Simulation summary

tetragonal AgGaGeSe4 (#82) by r²SCAN+rVV10 → zz component of the Ge electric-field-gradient tensor in its principal axis system 1.71 ×10²¹ V/m², asymmetry parameter η of the Ge EFG tensor 0.00, absolute value of the nuclear quadrupole coupling constant of germanium 8.12 MHz, highest NQR transition frequency for Ge 1.35 MHz, zz component of the Se electric-field-gradient tensor in its principal axis system -27.4 ×10²¹ V/m², asymmetry parameter η of the Se EFG tensor 1
HfIn2Ga (I4/mmm) by r2SCAN → G-modulus 60.7 GPa, E-modulus 151 GPa, lateral contraction ratio ν 0.24, theoretical density 9.79 g/cc, bulk modulus B 96.2 GPa, universal anisotropic index 0.52
tetragonal MnIrPdAl (#119) by r2SCAN → absolute value of the nuclear quadrupole coupling constant of palladium 67.7 MHz, highest NQR transition frequency for Pd 20.3 MHz, zz component of the Al electric-field-gradient tensor in its principal axis system -0.14 ×10²¹ V/m², asymmetry parameter η of the Al EFG tensor 0.00, absolute value of the nuclear quadrupole coupling constant of aluminum 0.493 MHz, highest NQR transition frequency for Al 0.148 MHz
tetragonal Ti2AuGa2 (#127) by r2SCAN → average interband dielectric loss factor ε″ over the 800–2500 nm band 31